Ba2SrAlO (No. 123); r²SCAN+rVV10; absorption cross section per unit volume of a small sphere in water from 400 to 700 nm: 28 μm²/μm³; absorption cross section per unit volume of a small sphere in water from 700 to 1350 nm: 8.7 μm²/μm³